Computed values

compound & symmetry & case & method & remark & result \\
\hline
gas-phase protonolysis Sc(N(CH₃)₂)3 + N₂H₄ → Sc(N(CH₃)₂)2(NH₂NH) + HN(CH₃)₂ & - & - & transition-state theory with Eckart tunneling on ωB97M-V//ωB97X-D3(BJ) & this method missed its lab check on rates; in ωB97M-V at 300 °C it's limited by collisions, so only an upper bound; overstated, as the saddle lies below the reactants & log₁₀[k∞(100 °C)/(cm³ molec⁻¹ s⁻¹)] -9.4; log₁₀[k∞(200 °C)/(cm³ molec⁻¹ s⁻¹)] -9.3; log₁₀[k∞(300 °C)/(cm³ molec⁻¹ s⁻¹)] -9.3; log₁₀[k∞(400 °C)/(cm³ molec⁻¹ s⁻¹)] -9.4 \\
non-crystalline In–Ga–Zn oxide with [In]:[Ga]:[Zn] = 5:1:6 & - & Ga atom (bonded to 4 O; 3.61 Å from the defect) at an O vacancy (charge 0; the missing O was bonded to 3 In; nearest metals In at 1.5 Å, In at 2.2 Å, In at 2.6 Å, In at 3.5 Å and Zn at 3.5 Å) & DFT-r2SCAN & such values missed their lab check; a learned potential made the glass; includes a lasting rearrangement of the glass & quadrupole interaction constant C_Q of the ⁷¹Ga nucleus 26.1 MHz; quadrupolar asymmetry parameter ηQ 0.50 \\
MgO & Fm-3m & Sc on Mg's site, charge 0, spin 1/2, about D4h symmetry, nucleus: Sc with 6 O at 2.14 to 2.21 Å, part of the defect and with the most spin & DD-PBE0 on HSE06 geometries & not checked against measurements & eQV_zz/h at the ⁴⁵Sc nucleus -10.6 MHz \\
TiN(111), with a full layer of O in the places of the next N, and H on one O in three & - & Hf atom (in C12H35HfN4; bonded to 4 N, and to O of the surface) of reacted Hf(NEtMe)4 (turned into C12H35HfN4 (with H3 from the slab, on O)), coverage 0.62 per nm² & RPBE ΔSCF on r²SCAN+rVV10 geometries & its lab check passed, but had no case like this; an idealized termination; its calibration, in a metal, may not carry over; other products may be lower; less sure for a transition metal in a compound & Hf 4f7/2 binding energy (referenced to the Fermi level, calibrated to one measured line) 16.92 eV \\
cubic Si & Fd3̄m & Pt interstitial at the 90° Shockley partial dislocation, Burgers vector 1/6⟨112⟩, line along ⟨110⟩, glide plane (111), core structure: glide set, with the double-period reconstruction, one defect per 15.4 Å of line & dielectric-dependent r²SCAN hybrid on r²SCAN geometries & the same calculation in r2SCAN missed its lab check & segregation energy to the dislocation for charge state 0, sign chosen so that positive means attraction 1.24 eV \\
reaction of Si(OH)₂F-NHSiH₃ (Si3N4 cluster model) with two HF in water to break the Si–N bond & - & associative mechanism, 3 additional explicit waters, preformed etchant complex at 1 mol/L & ωB97M-V/SMD//B3LYP-D4 & this method missed its lab check; the change with temperature is unreliable; ωB97M-V's Si-N barriers are far below those from measured etch rates & activation free energy at 80 °C (largest rise from the reactants or any earlier minimum) 50.3 kJ mol⁻¹; base-10 logarithm of the per-bond Eyring rate in s⁻¹ at 80 °C and a pre-associated etchant concentration of 1 mol L⁻¹ 5.4 \\
amorphous In-Ga-Zn oxide (In:Ga:Zn = 2:1:3) & - & O atom (bonded to 1 In and 3 Zn; 3.49 Å from the defect) at interstitial H (charge +1; as a hydroxyl; nearest metals In at 2.5 Å, Zn at 2.6 Å, In at 2.6 Å, Zn at 2.7 Å and Zn at 2.8 Å) & HSE06 on r²SCAN geometries & such values missed their lab check; a learned potential made the glass & ¹⁷O C_Q 2.32 MHz \\
Lu–Re pair (neutral atoms, isolated) & - & most stable electronic state found, E = 0 for the dissociated atoms & scalar-relativistic ωB97M-V & not checked against measurements & interaction potential at an internuclear distance of 0.4 Å 10124.4 eV; interaction potential at an internuclear distance of 0.45 Å 7056.9 eV; interaction potential at an internuclear distance of 0.5 Å 4964.1 eV; interaction potential at an internuclear distance of 0.6 Å 2521.9 eV; interaction potential at an internuclear distance of 0.7 Å 1348.7 eV; interaction potential at an internuclear distance of 0.8 Å 758.2 eV \\
Y- and P-codoped o-Hf₀.₅Zr₀.₅O₂ (Pca2₁), Y at 3.12% and P at 3.12% of the cation sublattice & - & 0 GPa, one Hf₁₅Zr₁₅YPO₆₄ quasirandom supercell, spatially uniform +P to −P switching, cross-plane oxygen motion through Pbcm & r²SCAN+rVV10 & - & mean anion displacement between the two polarization states, relative to the cations 0.761 Å; Z* of an anion averaged over its travel -2.05 e \\
gaseous VCl3(OSiMe3) & - & name: trichloro(trimethylsiloxo)vanadium & ωB97X-D3(BJ) & - & Hirshfeld charge of the vanadium atom 0.42 e; least positive Hirshfeld partial charge among the chlorine atoms -0.14 e; most positive stockholder (Hirshfeld) charge of any Cl atom -0.12 e; Hirshfeld q(OSiMe3) -0.01 e; spin population (Hirshfeld) of the vanadium atom 0.92; minimum Hirshfeld spin population on any Cl atom 0.01 \\
cubic AlRh & Pm3̄m & Ta on the Al site & optB86b-vdW on r²SCAN geometries & not checked against measurements; may not be converged with the cell's size & defect formation energy of dissolved Ta, chemical potentials fixed by bulk Ta and bulk Al 1.85 eV \\
In₂O₃ in the amorphous state & - & In atom (neighbours O at 2.06, 2.10, 2.16, 2.16 and 2.31 Å; nearest metal In at 3.13 Å; 2.87 Å from the defect) at interstitial H (charge +1; as a hydroxyl; nearest metals In at 2.6 Å, In at 2.7 Å, In at 2.8 Å, In at 2.9 Å and In at 2.9 Å) & DFT-r2SCAN & such values missed their lab check, which had only other elements; a learned potential made the glass & ¹¹⁵In quadrupolar coupling constant C_Q -311 MHz; quadrupolar asymmetry parameter ηQ 0.51 \\
clean Au(111) single-crystal surface & - & ordered monolayer of the carboxylic acid C7H5F9O2 (R-COOH → RCOO* + ½ H2, R = 1H,1H,2H,2H-perfluorohexyl), packing density 2.29 molecules/nm², 1 per supercell & rev-vdW-DF2 & this kind of calculation missed its lab check; such tilts were far too large; without the herringbone reconstruction & off-normal tilt of the molecular chains 69 deg \\
SiO₂/4H-SiC(112̄0) & - & C atom (bonded to 1 C at 1.58 Å and 3 Si at 1.89 to 1.96 Å; 1.7 Å from the defect's centre; 3.7 Å into the 4H-SiC from the interface) at a Si vacancy (charge -1; spin moment 1 μB; 2.2 Å into the 4H-SiC from the interface) in a stack & r²SCAN ΔSCF on HSE06 geometries & atoms' shifts narrowly missed their lab check; one small model of the interface; the mean of any spin-split line; includes a wider rearrangement of the stack; atoms move off their sites & C 1s core-level shift (CLS) referenced to the same atom in the defect-free cell 0.28 eV \\
hexagonal MoC & P6̄m2 & Si on the C site & DFT-r2SCAN & - & QTAIM atomic charge q(Si) 0.26 e; atomic magnetic moment of silicon 0 μ_B; trace of the relaxation volume tensor 9.8 Å^3; shortest silicon-molybdenum distance 2.31 Å; shortest silicon-carbon distance 2.82 Å \\
orthorhombic Hf₀.₅Zr₀.₅O₂ sandwiched between W(001) electrodes & - & O atom (bonded to 2 Hf at 2.12 to 2.26 Å and 2 Zr at 2.17 to 2.23 Å; 3.6 Å from the defect's centre; 4.1 Å into the orthorhombic Hf0.5Zr0.5O2 from the electrode's outer plane that the polarization points towards) at interstitial H (1.4 Å outside the electrode's outer plane that the polarization points towards) in a stack & LAK ΔSCF on r²SCAN geometries & atoms' shifts narrowly missed their lab check; one small model of the interface; the shift's zero is unsure by a few tenths of an eV & O 1s core-level shift vs. the average line 3–5.5 Å from the metal in pristine orthorhombic Hf₀.₅Zr₀.₅O₂ 0.20 eV \\
SiBrCl₃* → SiBrCl₂* + Cl* on Si-terminated HfSi(210) (b < c < a) & - & - & r²SCAN+rVV10//rev-vdW-DF2 & not checked against measurements & reaction energy for separately adsorbed reactants and products -2.19 eV \\
gas-phase abstraction WH2Cp2 + F → WHCp2 + HF & - & - & ωB97M-V//ωB97X-D3(BJ) & this method missed its lab check on activation energies; strong spin-orbit coupling is left out & H(TS) − H(separated reactants) at 298 K on the doublet (S = 1/2) surface -188.3 kJ mol⁻¹ \\
solid B3N3Cl6 (SMILES ClB1N(Cl)B(Cl)N(Cl)B(Cl)N1Cl) & - & molecular crystal, space group R3, 1 formula unit per primitive cell & rev-vdW-DF2 & this method missed its lab check on differences between like compounds; this functional's sublimation energies depend on the pseudopotentials & E_sub (no ZPE or thermal corrections) 107.7 kJ mol⁻¹; heat of sublimation at 298 K 103.0 kJ mol⁻¹; negative of the intermolecular contribution to the lattice energy (−U_inter) 108.1 kJ mol⁻¹; intramolecular energy change on going from the crystal conformation to the relaxed gas-phase conformation -0.4 kJ mol⁻¹ \\
TiSi₂(001) (Strukturbericht C54, clean surface) & - & Cl atom (bonded to Ti of the surface; one of 2 alike) of reacted MoOCl4 (split into Cl2Mo (on Si and Ti), O (on Si and Ti) and 2 × Cl (on Ti)), coverage = 0.64/nm2 & PBEsol ΔSCF on r²SCAN+rVV10 geometries & not checked against measurements; the thin slab distorts; the surface is metastable, as it has a lower form; other products may be lower & ΔBE(Cl 2p3/2) vs. Cl bonded to Mo in MoOCl₄(g) (adsorbate-free surface work function Φ added) -3.97 eV \\
m-HfO₂ & - & W at an interstitial site, spin-polarized, total moment 1 μB at charge state +3 and 0 μB at charge state +2 & DD-r²SCAN & such barriers missed their lab check, and real ones can be far lower & height of the crossing point above the initial-state minimum in the configuration coordinate diagram, electron capture at q = +3 1.38 eV; Marcus barrier for conduction-band electron capture by the +3 charge state 1.13 eV \\
H-covered 4H-SiC(0001̄) surface with steps one bilayer high & - & reaction H(g) + H* → H2(g) (abstraction by a radical) at a surface Si atom at a step's edge, periodic surface cell, 2.62 nm² & ωB97M-V//r²SCAN+rVV10 with a CCSD(T) cluster correction & r2SCAN+rVV10 missed its lab check on barriers; no saddle was found & max(Ej − Ei) over all states i and later states j of the reaction path, including the desorbed state 0.08 eV \\
In_i in amorphous ZrB₂ & - & largest-void insertion with ionic relaxation, mean of the per-site values & RPBE on r²SCAN geometries & the same calculation in r2SCAN missed its lab check; a learned potential made the glass; some hops end in hardly any well; single hops understate the barrier to diffusion & minimum migration energy for one hop 2.78 eV; saddle-point solution energy of the lowest-barrier hop vs. bulk In 4.88 eV \\
amorphous ternary oxide containing indium and gallium in a mole ratio of 3 to 1 & - & Ga atom (bonded to 4 O; to 5 O without the defect; 3.59 Å from the defect) at an O vacancy (charge +2; the missing O was bonded to 2 In and 2 Ga; nearest metals Ga at 2.2 Å, Ga at 2.3 Å, In at 2.3 Å, In at 2.4 Å and Ga at 3.6 Å) & DFT-r2SCAN & such values missed their lab check; a learned potential made the glass & quadrupole interaction constant C_Q of the ⁷¹Ga nucleus 23.0 MHz; quadrupolar asymmetry parameter ηQ 0.80 \\